{"compound": "calcium cobalt scandium oxide Ca5Co2Sc2O12", "space_group": "C2", "method": "r2SCAN+U", "calculated smallest direct band-gap energy Eg,dir [eV]": 1.86}
{"compound": "CsBaRhO3", "space_group": "C2/m", "method": "HSE06", "calculated smallest direct band-gap energy Eg,dir [eV]": 2.02}
{"compound": "C6H8O3", "space_group": "P21/c", "method": "HSE06", "calculated smallest direct band-gap energy Eg,dir [eV]": 5.27, "calculated band gap including spin-orbit coupling [eV]": 5.27}
{"compound": "Fr2PoO3", "space_group": "P-3", "method": "HSE06", "calculated smallest direct band-gap energy Eg,dir [eV]": 4.53, "calculated band gap including spin-orbit coupling [eV]": 4.28, "calculated direct gap Eg,dir with spin-orbit coupling included [eV]": 4.45}
{"compound": "beryllium cadmium tin arsenide BeCdSn2As4", "space_group": "I-42m", "method": "GW (G0W0 from r2SCAN)", "calculated smallest direct band-gap energy Eg,dir [eV]": 0.67, "QP weight at the VBM": 0.73, "QP renormalization factor Z_CBM": 0.74, "calculated band gap including spin-orbit coupling [eV]": 0.57, "calculated direct gap Eg,dir with spin-orbit coupling included [eV]": 0.57}
{"compound": "Na4Ni5P6O22", "space_group": "P21/c", "method": "HSE06", "calculated smallest direct band-gap energy Eg,dir [eV]": 5.19}
{"compound": "LiCsB2Cl8", "space_group": "R-3", "method": "r2SCAN+rVV10", "calculated smallest direct band-gap energy Eg,dir [eV]": 6.71}
{"compound": "SOF2", "space_group": "P21/c", "method": "HSE06", "calculated smallest direct band-gap energy Eg,dir [eV]": 6.95, "calculated band gap including spin-orbit coupling [eV]": 6.91}